NbMoCN (P6<sub>3</sub>mc, #186), B-for-C substitution (B<sub>C</sub>), 1 in 8; PBE; average DOS within approximately ±0.4 eV of the Fermi level: 0.310 states/eV per atom
GeSi3 (R-3m), neutral Si-on-Ge antisite, 32-atom cell; r2SCAN+D3(BJ); average DOS within approximately ±0.4 eV of the Fermi level: 0.440 states/eV per atom
beta-MoGe2 (I4/mmm); PBE; average DOS within approximately ±0.4 eV of the Fermi level: 0.270 states/eV per atom
SrMg<sub>2</sub>Ag (P4/mmm, #123); PBE; average DOS within approximately ±0.4 eV of the Fermi level: 0.574 states/eV per atom